Simulation summary

| crystal | space group | case | theory | strain energy [meV atom⁻¹] | mean biaxial stress (tension positive) [GPa] |
|---|---|---|---|---|---|
| HfTiVN3 | P3m1 | -0.8% (10-10) biaxial strain | PET-OMat-S (machine-learned potential) | 1.816 | -3.646 |